First-principles data

[LAK with a full core hole on r²SCAN geometries] amorphous phase of InGaZnO4 (3 K/ps quench), O atom (neighbours Ga at 1.83 Å (which has 4 O), Zn at 2.11 Å (5 O), In at 2.24 Å (6 O), In at 2.33 Å (6 O)), non-defective cell, melt-quench realization 6, spectrum broadened by 1 eV, photon energies calibrated using the experimental ZnO peak (remark: not checked against measurements; a learned potential made the glass): peak cross-section of the O K-edge absorption (1st of 3 peaks) = 1.22 Mb, peak cross-section of the O K-edge absorption (2nd of 3 peaks) = 0.91 Mb, peak cross-section of the O K-edge absorption (3rd of 3 peaks) = 0.30 Mb